Calculated properties

- monoclinic Al2O3 (alumina) (space group C2/c, #15), (1 0 -1) surface plane: DFT-PBEsol surface energy σ 1.50 J m-2; vs observed: Al2O3 (phase not stated): mean surface energy = 0.905 J/m² (face)
- tetragonal Rb3W2Si2N8 (space group P-4m2, #115), (2 0 1) surface plane: DFT-r2SCAN surface energy σ 1.06 J m-2
- Tm2Rh3Ge5 (space group C2/c), (001) surface: DFT-r2SCAN surface energy σ 1.04 J m-2
- orthorhombic magnesium tantalum molybdenum nitride (Mg2Ta2Mo3N8) (space group Cmcm, #63), (0 0 1) surface plane: DFT-r2SCAN surface energy σ 2.57 J m-2
- hexagonal zirconium aluminum carbide (Zr5Al3C) (space group P63/mcm, #193), (21-31) surface plane: DFT-r2SCAN surface energy σ 1.91 J m-2
- trigonal intermetallic NiCuSn2 (space group P-3m1, #164), (02-21) surface plane, spin-paired calculation: DFT-r2SCAN surface energy σ 1.19 J m-2
- Hf3Ti2N6 (space group R-3m), (0001) surface: DFT-PBEsol surface energy σ 0.65 J m-2
- ZrPt5Al (space group C2/m), (100) surface: DFT-r2SCAN surface energy σ 2.00 J m-2